Computed values

Formula & Case & Method & Remark & Result \\
\hline
amorphous InGaZnO₄ & O atom (bonded to 3 Ga; 3.67 Å from the defect) at an O vacancy holding one H (charge +1; as H on metal; the missing O was bonded to 1 In and 2 Ga; nearest metals Ga at 1.9 Å, Ga at 2.1 Å, In at 2.3 Å, Zn at 2.8 Å and Zn at 3.1 Å) & DFT (r2SCAN) & not checked against measurements; a learned potential made the glass; includes a lasting rearrangement of the glass; without the cell's charged background, about 0.2 eV higher per unit of positive charge; with the core hole its sign may differ & initial-state O 1s core-level binding energy shift relative to the O average in the defect-free film -0.20 eV; initial-state O 1s core-level binding energy shift relative to the same atom in the defect-free structure -0.28 eV \\
α-cristobalite SiO₂(101) slab bearing 4.9 single silanols (≡Si-OH) per square nanometer of surface & band of the bend of CH bonded to two C and Hf (the 6th highest in wavenumber of 6 such; 3 modes per cell) at the reacting site after the step O-Hf(C5H5)(NMe2)2* → O-HfH(C5H5)(NMe2)* + MeN=CH2 (earlier: HfCp(NMe2)3 binds at O-H and loses NMe2 as HNMe2), supercell cross-section 1.6 nm² & rev-vdW-DF2 & not checked against measurements; the product may have lower forms & absolute IR intensity A per cell (E-field perpendicular to the surface) 56 km/mol \\